Simulation summary

Crystal	Case	Theory	Remark	N–C bond length [angstrom]	N–Hf bond length [angstrom]	Height above the topmost non-hydrogen atom of the adsorbate-free surface [angstrom]
(101) face of alpha-cristobalite SiO2 carrying 4.9 hydroxyls per square nanometre as single silanols	N atom (in C6H20Hf2N3O3; bonded to 2 C and Hf; one of 3 alike) of the adsorbed product of the step Hf-O-H* + Hf(NMe2)4 → Hf-O-Hf(NMe2)3* + HNMe2 (earlier: HfCl4 binds at O-H and loses Cl as HCl, then H2O replaces the grafted group's Cl with OH, releasing HCl (three times)), adsorbate coverage of 0.61 per nm²	r2SCAN+rVV10	the product may have lower forms	1.45	2.03	2.3